Simulation summary

We ran vdW-DF2 on Pt2Co3Ni2Al7 (P2/m) (+4.5% shear strain between [010] and [100]) and found that its magnetic moment is 0.16 μB/atom.
We ran TM on UPb3 (P4/mmm) and found that its magnetic moment is 0.00 μB/atom.